crystal & symmetry & system & method & remark & result \\
\hline
amorphous In-Ga-Zn-O (In:Ga:Zn = 5:1:6) & - & Zn atom (with a share of the trapped electrons; neighbours O at 1.92, 2.04 and 2.36 Å; nearest metal Zn at 2.43 Å; 1.55 Å from the defect) at an O vacancy with one H 2.4 Å away (charge -1; as H on metal; the missing O was bonded to 1 In and 2 Zn; the metals nearest to the vacant site are Zn at 1.5 Å, Zn at 1.6 Å, In at 2.4 Å, Zn at 2.8 Å and Zn at 2.9 Å) & DFT-r2SCAN & a learned potential made the glass; it may ionize in a larger cell; metals trap two of the electrons, and in HSE06 such forms are almost never as stable as charge +1 & change in s-orbital occupation in the atomic sphere relative to the same atom in the defect-free structure 0.09 \\
GaN & - & N interstitial paired with Fe replacing Ga, net spin 4 μB at charge 0 and 3 μB at charge -1 & HISS & such values missed their lab check & emission linewidth at 0 K for electron capture by the 0 charge state 0.38 eV; free-to-bound emission linewidth at 0 K (hole capture in charge state -1) 0.38 eV \\
TiBaO₃ & P4mm & tetragonal perovskite structure, in shear on (011) along [100], other stresses relaxed & DFT-r2SCAN & in r2SCAN the structure is unstable, or nearly so, even before it's strained & strain energy at 1.4% shear strain -1.7 meV/atom; strain energy at 1.92% shear strain -1.1 meV/atom; strain energy at 2.4% shear strain -0.3 meV/atom; strain energy at 3.5% shear strain 2.0 meV/atom; strain energy at 7% shear strain 16.8 meV/atom; strain energy at 10.5% shear strain 41.7 meV/atom \\
bixbyite In₂O₃ & - & Mn replacing In, C2-symmetric In site, charge +1, 3 unpaired electrons, no free-carrier scattering & PBEsol (partly with r2SCAN force constants) + T-matrix and Boltzmann transport & the same calculation in r2SCAN missed its lab check on dopants that give free carriers; the defect's scattering is probably a little low; leaves out scattering by the defect's spin or reorientation & lattice thermal conductivity at 300 K for a defect concentration of 1 × 10¹⁷ cm⁻³ 12.8 W/(m·K); phonon heat conductivity for 1 × 10¹⁸ defects per cubic centimetre at 300 K 12.8 W/(m·K); κph (T = 300 K, n_def = 1 × 10¹⁹ cm⁻³) 12.7 W/(m·K); κL at 300 K with 1 × 10²⁰ defects/cm³ 11.8 W/(m·K); 300 K lattice thermal conductivity at a defect density of 1E21 cm-3 8.52 W/(m·K) \\
monoclinic ZrO₂ & P2₁/c & Ti replacing Zr paired with C replacing O, charge +2, on the O site with 3 Zr at 2.05 to 2.16 Å, atom: O with 1 C at 1.49 Å, 2 Zr at 2.21 to 2.22 Å and 1 Ti at 2.34 Å, 1.5 Å from the defect & HSE06 ΔSCF on r2SCAN geometries & such values missed their lab check & O 1s binding energy shift with respect to the corresponding site in the pristine bulk 1.80 eV; O 1s binding energy minus its site-averaged value in the defect-free lattice 1.55 eV \\
hydroxylated anatase TiO₂(001) at a terminal OH coverage of 4.7 nm⁻² & - & C atom (in C7H20NSi, which has no bond to the surface; bonded to 2 H, N and C; one of 2 alike) of reacted SiMe3(NEt2) (turned into C7H20NSi (with H from the slab, with no bond to the surface)), coverage 0.78 per nm² & PBEsol ΔSCF on r2SCAN+rVV10 geometries & not checked against measurements; the real surface's full reconstruction is left out; other products may be lower & core-level C 1s binding-energy shift (relative to C bonded to 2 H, N and C in gaseous SiMe3(NEt2)) 1.00 eV \\
amorphous In-Ga-Zn-O (In:Ga:Zn = 3:2:1) & - & O atom (bonded to 3 In, 1 Ga and 1 Zn; 3.67 Å from the defect) at interstitial H (charge -1; as H on metal; nearest metals In at 1.8 Å, In at 2.2 Å, Zn at 2.8 Å, In at 3.2 Å and Ga at 3.4 Å) & DFT-r2SCAN & not checked against measurements; a learned potential made the glass; usually not the lowest form at this charge; without the cell's charged background, about 0.2 eV higher per unit of positive charge; with the core hole its sign may differ & O 1s XPS binding energy shift (initial-state approximation) referenced to the mean of all O sites in the defect-free film 0.18 eV; ΔEB(O 1s, initial state) with respect to the same site in the defect-free cell -0.31 eV \\
N-vacancy defect near the interface between HfO₂ and GaN(0001) & - & 3.5 Å into the GaN from interface 2, the N face, (000-1), of GaN against HfO2, at a site bonded to 4 Ga & DFT-HSE06 & one site in one model; a metastable level; this method missed its lab check & vertical transition level relative to the valence band maximum of GaN, q = +2 → +1 1.75 eV; relaxation energy after the vertical transition from charge +2 to +1 1.04 eV; vertical transition level relative to the valence band maximum of GaN, q = +1 → +2 -0.20 eV; relaxation energy after the vertical transition from charge +1 to +2 0.92 eV; mass-weighted structural difference between the equilibrium geometries in charge states +2 and +1 3.7 amu^½ Å \\
the reaction H2O* + O* → 2 OH* on Si-terminated Mo3Si(110) precovered with 11.8 O per nm² & - & 1.35 nm² cell & rev-vdW-DF2 & this method missed its lab check on clean surfaces' barriers; the surface itself rearranges; an adsorbed state may be short-lived; the layer has a lower arrangement that the search missed; the layer rearranges into a higher form than its reference, and a lower one may exist; a lower minimum lies just before the saddle; the top lies below the separated reactants or products & E_act vs. separately adsorbed reactants -0.09 eV \\
aqueous [Sn(C₆H₅O₇)(OH)₂(H₂O)]⁻ ion & - & octahedral, singlet, ligand bound by 1 alcohol O and 2 carboxyl O, protonated at carboxyl O; ligand, in any protonation state: citrate & ωB97M-V/SMD//B3LYP-D4 with no outer waters & - & highest occupied molecular orbital (HOMO) energy -9.867 eV; E(LUMO) (may correspond to a diffuse state) 0.384 eV; continuum solvation energy -333.8 kJ/mol; dipole moment μ about the centre of mass 12.67 D \\
amorphous Ga-Zn oxide (Ga:Zn = 1:5) & - & Zn atom (bonded to 4 O at 1.91 to 2.17 Å), defect-free, quenched sample 7 & DFT-r2SCAN & such values missed their lab check; a learned potential made the glass & ⁶⁷Zn quadrupole coupling C_Q (eQV_zz/h) 28.3 MHz; asymmetry parameter of the nuclear quadrupole interaction 0.47 \\
GaSb & - & Bᵢ migration, path: the lowest for long-range travel, charge +1 & DFT-r2SCAN & a rival form or path lies close; not checked against measurements & lowest principal value of the migration dipole tensor, P_saddle − ⟨P_ground⟩ with the ground state averaged over its orientations (positive when it dilates the lattice) -2.0 eV; intermediate principal value of the saddle-point elastic dipole tensor relative to the orientation-averaged ground state (positive = expansive) 2.8 eV; largest principal value of the saddle-point elastic dipole tensor relative to the orientationally averaged ground-state dipole tensor (positive for lattice expansion) 9.8 eV \\
amorphous In-Zn oxide (In:Zn = 2:1) & - & In atom (neighbours O at 2.01, 2.12, 2.34, 2.46 and 2.57 Å; H at 1.73 Å; nearest metal Zn at 3.09 Å; 1.73 Å from the defect) at interstitial H (charge -1; as H on metal; nearest metals In at 1.7 Å, Zn at 1.8 Å, In at 2.1 Å, In at 3.3 Å and In at 3.4 Å) & HSE06 on r2SCAN geometries & such values missed their lab check, which had only other elements; a learned potential made the glass; usually not the lowest form at this charge & C_Q (e²qQ/h) of ¹¹⁵In -418 MHz; asymmetry parameter of the nuclear quadrupole interaction 0.84 \\
gaseous Si(OH)(OEt)2 & - & name: diethoxo(hydroxo)silicon & G0W0@ωB97X-D3(BJ)//ωB97X-D3(BJ) & not checked against measurements & ionization energy of occupied level 1, counted from the highest, degenerate levels grouped 7.9 eV; ionization energy of occupied level 2, counted from the highest, degenerate levels grouped 10.8 eV; ionization energy of occupied level 3, counted from the highest, degenerate levels grouped 11.3 eV; ionization energy of occupied level 4, counted from the highest, degenerate levels grouped 11.5 eV; ionization energy of occupied level 5, counted from the highest, degenerate levels grouped 11.8 eV; ionization energy of occupied level 6, counted from the highest, degenerate levels grouped 12.7 eV \\
isolated GeO₂(100) slab of 6 cation planes built from the α-PbO₂-like Pbcn phase & - & indexed on a 4.3 × 5.3 × 4.8 Å cell, with 3 H2O taken up on each face per 25 Å² cell & LDA on r2SCAN+rVV10 geometries & the same calculation in r2SCAN+rVV10 missed its lab check & surface energy (mean of both faces, relative to the crystal and free H2O at 0 K) -1.31 J/m^2; average adsorption energy E_ads per H₂O molecule, referenced to the clean slab (negative if favourable) -1.708 eV \\
free-standing (111) slab of nonpolar orthorhombic (Pbcn) HfO₂ with 5 cation layers & - & indexed on a 4.9 × 5.7 × 5.2 Å cell, at -3% biaxial strain, bare & r2SCAN+rVV10 & not checked against measurements; it may have no barrier to the lower form; only metastable & average cation Bader charge in cation layer 1 (counted from the surface with the higher vacuum level) 2.61 e; average cation Bader charge in cation layer 2 (counted from the surface with the higher vacuum level) 2.66 e; average cation Bader charge in cation layer 3 (counted from the surface with the higher vacuum level) 2.66 e; average cation Bader charge in cation layer 4 (counted from the surface with the higher vacuum level) 2.66 e; average cation Bader charge in cation layer 5 (counted from the surface with the higher vacuum level) 2.62 e \\
α-cristobalite SiO₂(101) with a single-silanol density of 4.9 nm⁻² & - & gain peak (mostly the antisymmetric C-H stretch of CH2 bonded to C and Zn) in the infrared difference spectrum (after less before, reacting groups only, field normal to the surface, 20 cm-1 line width) of the step Hf-O-H* + ZnEt2 → Hf-O-ZnEt* + C2H6 (earlier: HfCl4 binds at O-H and loses Cl as HCl, then H2O replaces the grafted group's Cl with OH, releasing HCl (three times)), 1.6 nm² cell & r2SCAN+rVV10 & such values missed their lab check in r2SCAN+rVV10; the product may have lower forms & harm. freq. 3055 cm-1 \\
beryllium-doped silicon (Fd-3m) with a substitutional dopant concentration of 3.9×10²⁰ cm⁻³ (0.781 at.%) & - & periodic array of neutral dopants, at the undoped r2SCAN lattice, no spin-orbit coupling & HSE06 on r2SCAN geometries & this method missed its lab check; the mass is rough, as the band is strongly mixed & hole effective mass from the plasma frequency 0.393 m_e; unscreened plasma frequency 1.65 eV \\
RuSi & Pm-3m & dissolved Nb, rich limits set by the pure elements or spontaneous vacancies, ignoring other compounds & DFT-r2SCAN & not checked against measurements; this route is in doubt & Q_int (equilibrium, Ru-rich, from the most stable site) 9.02 eV; Q_int (equilibrium, Si-rich, from the most stable site) 9.29 eV \\
step Mo((CH₃)₃CN)2(N(CH₃)₂)2* ⟶ Mo((CH₃)₃CN)(N(CH₃)₂)2* + (CH₃)₃CN* over Mo(321) bearing 5.4 × 10¹⁴ CO cm⁻² & - & 1.67 nm² cell & optB88-vdW//rev-vdW-DF2 & the same calculation in rev-vdW-DF2 missed its lab check on clean surfaces' barriers; the barrier may be far too high, as the path may not begin at the reactant's lowest pose; the layer rearranges into a higher form than its reference, and a lower one may exist; the clean surface's value is doubtful & transition-state destabilization relative to the clean surface, both energies referenced to the gas (positive = less stable) 1.55 eV \\
reaction Al(N(CH3)2)2(acac)* → Al(N(CH3)2)(acac)* + N(CH3)2* on Al/Cu-terminated η2-CuAl(001) (axes b < c < a) & - & acac: acetylacetonate & rev-vdW-DF2 & - & stretched Al-N bond length in the TS geometry (bond breaking) 2.63 Å; magnitude of the imaginary frequency at the transition state in the rigid-slab approximation 61 cm-1; net Bader charge of the adsorbate at the transition state -1.80 e; ZPE(TS) − ZPE(reactant state) -0.06 eV \\
initially adsorbate-free 4H-SiC(112̄0) bearing 11.2 adsorbed HCl per nm² & - & 1.07 nm² cell & r2SCAN+rVV10 & a rebuilt layer, which a real surface needn't reach; this method missed its lab check on level shifts & shift of the vacuum level from the unmodified surface, relative to the potential deep in the slab 0.82 eV \\
rock salt AlN with Li on 2.08% of the cation sites and Hf on 4.17% of the cation sites & - & stress-free, one quasi-random Al45Hf2LiN48 cell & DFT-r2SCAN & the same calculation in r2SCAN+rVV10 missed its lab check & energy relative to the wurtzite-type (B4) structure 303.8 meV per formula unit \\
WC & P-6m2 & Ge migration by the vacancy mechanism, on C's site, paired with a vacancy of C & RPBE on r2SCAN geometries & not checked against measurements; activation energies built on it missed their lab check & migration energy in the (001) plane 3.49 eV; upper-bound activation energy for migration in three dimensions 5.65 eV; highest saddle-point energy for solute jumps, relative to the most stable solute–vacancy pair 2.97 eV \\
Si(100)-(2×1), with one OH and one H on each dimer, and every OH on the same side of the row & - & Si atom (in Cl4Si2; bonded to 3 Cl and Si) of the adsorbed product of the step O-H* + O-Si(SiCl3)Cl2* → (O)2Si(SiCl3)Cl* + HCl (earlier: Si2Cl6 binds at O-H and loses Cl as HCl; SiCl3 = trichlorosilyl), coverage 0.85 per nm² & r2SCAN+rVV10 & the surface is metastable, as it has a lower form; the product may have lower forms & minimum Si–Cl bond length 2.04 Å; longest Si-Cl bond distance 2.05 Å; Si–Si bond length 2.33 Å; height h above the top non-H atom of the adsorbate-free slab 2.8 Å \\
Ag interstitial in a-AlN & - & Fermi level at mid-gap & r2SCAN+rVV10 on r2SCAN geometries & not checked against measurements; a learned potential made the glass & energetically favored charge state 1 e \\
clean W(110) & - & Co atom (in C11H10Co2O5; bonded to 4 C and Co, and to 2 W of the surface) of the adsorbed product of the step CCTBA → CO* + C11H10Co2O5* (CCTBA dissociates at its Co-C bond), coverage 0.88 per nm² & RPBE ΔSCF on r2SCAN+rVV10 geometries & not checked against measurements; the product may have lower forms; less sure for a transition metal in a compound & core-level Co 2p3/2 binding-energy shift (relative to Co bonded to 5 C and Co in gaseous CCTBA, after adding the adsorbate-free surface's work function) -3.12 eV \\
Al₇GaN₈ & Cm & B replacing Al, an ordered alloy, on the 4b site with 4 N neighbours at a mean 1.89 Å & DFT-HSE06 & - & emission linewidth at 300 K for electron capture by the +1 charge state 0.74 eV \\
InGaZnO₄ (amorphous, surface OH: 6.9 nm⁻²) & - & band of the bend of OH bonded to Ga (the higher in wavenumber of 2 such; one mode per cell) at the reacting site after the step O-ZrCl3* + H2O → O-ZrCl2(OH)* + HCl (earlier: ZrCl4 binds at O-H and loses Cl as HCl), 1.2 nm² cell & rev-vdW-DF2 & not checked against measurements; one small patch, and a learned potential made the glass; other bonds also changed, which the equation doesn't show; the product may have lower forms & absolute IR intensity A per cell (E-field perpendicular to the surface) 6.3 km/mol \\
amorphous In-Ga-Zn oxide (In:Ga:Zn = 1:4:1) & - & O atom (bonded to 2 Ga and 2 Zn at 1.86 to 2.29 Å), defect-free, quenched sample 6 & HSE06 on r2SCAN geometries & such values missed their lab check; a learned potential made the glass; the sign means little, as η is near 1 & ¹⁷O QCC (C_Q) -3.40 MHz \\
gas-phase abstraction by CH₃ from the ruthenium complex Ru(cymene)(tmm), yielding Ru(cyclo[C(CH(CH₂)(CH₃))CHCHC(CH₃)CHCH])(tmm) and CH₄ & - & cymene: p-cymene, tmm: trimethylenemethane & r2SCAN-D4//ωB97X-D3(BJ) & the same calculation in ωB97M-V missed its lab check on transition metals' reaction enthalpies & ΔH_rxn at 298 K -17.8 kJ/mol \\
aqueous cleavage of the Si-H bond of SiH2(NH2)-H (a cluster model of hydrogen-rich nitride or polysilazane) by F⁻ & - & 3 further explicit waters, etchant at 1 mol/L, associative path & LC-ωPBE-D3(BJ)/SMD//B3LYP-D4 & this method missed its lab check; the change with temperature is unreliable & decadic logarithm of the Eyring–Polanyi rate per bond in s⁻¹ at 80 °C with etchant at 1 mol dm⁻³ 0.8 \\